Computed values

When orthorhombic Ba4ZrSnO8 (space group Cmmm) is calculated with DFT (PBEsol) (remark: doubtful: the cell and its end members may not have kept one structure), the mixing energy relative to Ba2ZrO4 and Ba2SnO4 in the I4/mmm structure is -8.682 meV per atom.